Computed values

formula  space group  method  remark  result
Zn2GeS4  I-42m  r2SCAN meta-GGA  signs depend on the cell's orientation  purely electronic Pockels coefficient r41 -2.38 pm/V; purely electronic Pockels coefficient r63 -2.48 pm/V
Ca2NCl  R-3m  r2SCAN meta-GGA  -  specific heat cv at 298 K 0.680 J/(g K)